Calculated properties

Compound, Space group, Functional, Remark, E_form [eV/atom]
SnAs₂Te₄, R3̄m, rVV10, -, -0.08
YAu4, I4/mmm, PET-OMAD-S (machine-learned potential), -, -0.53
Pb₃BeSTe₃, R3m, r2SCAN, -, -0.39
SnSb₂S₂Te₂, R3m, MACE-MPA-0 (machine-learned potential), doubtful: it includes the strain energy of another functional's geometry, -0.21
AgCdYCa, F4̄3m, rev-vdW-DF2, -, -0.32
TaNbN2, P-62m, PBEsol, -, -1.33
YSAt, P2₁/m, r2SCAN, -, -2.05
TlCs₄F₅, I4, WC, -, -2.44
Al₂GaInSb₄, P4̄m2, SCAN, -, -0.17
Au₂ScHgSi₂, P6̄m2, LDA, -, -0.41
In3AsSb2, I-4m2, LAK, doubtful: it includes the strain energy of another functional's geometry, -0.34
Bi₂ScSbS₆, P1, r2SCAN+SOC, doubtful: it includes the strain energy of another functional's geometry, -0.74